Simulation summary

monoclinic Cd2Zn (C2/m) was studied in PBEsol, where its mean bond length between the Cd site and its 12 nearest neighbours equals 3.052 angstrom.